First-principles data

FeB-type ZrGe
functional: r2SCAN
electron–phonon coupling constant times mean square phonon energy (r2SCAN, including any spin–orbit correction): 61 meV²
ω_log (r2SCAN, with any SOC correction): 18.8 meV

Zr5As2Te4 in R-3m, No. 166
functional: the bands' velocities (r2SCAN, with PBEsol's spin-orbit correction)
r2SCAN plasma energy including any spin-orbit correction: 1.93 eV